formula & case & method & remark & lower limit of log10(uptake rate on TiSi$_2$(001) / uptake rate on SiO$_2$) at 150 °C & lower limit of log10(uptake rate on TiSi$_2$(001) / uptake rate on SiO$_2$) at 250 °C & lower limit of log10(uptake rate on TiSi$_2$(001) / uptake rate on SiO$_2$) at 350 °C & log10 of the TiSi$_2$(001)/SiO$_2$ uptake rate ratio, upper limit, at 150 °C & log10 of the TiSi$_2$(001)/SiO$_2$ uptake rate ratio, upper limit, at 250 °C & log10 of the TiSi$_2$(001)/SiO$_2$ uptake rate ratio, upper limit, at 350 °C \\
\hline
bare C54-TiSi$_2$(001) vs. a-SiO$_2$ (4.1 OH/nm²) & initial uptake of tricarbonyl(1,3-cyclohexadiene)ruthenium with no inhibitor, at 10 Pa precursor & transition-state theory on r2SCAN+rVV10 (no better than guessing on published processes) & this method missed its lab check on sticking probabilities; first steps on ideal surfaces, not a film's selectivity; one patch of a glass that a learned potential made; the limits are for a further step that takes 1 s or no time; the slab has a lower form; this approach missed its lab check on selectivity; uptake on SiO2 may be too low; uptake on TiSi2(001) may be too high & 4.6 & 4.8 & 4.9 & 12.4 & 13.5 & 12.0 \\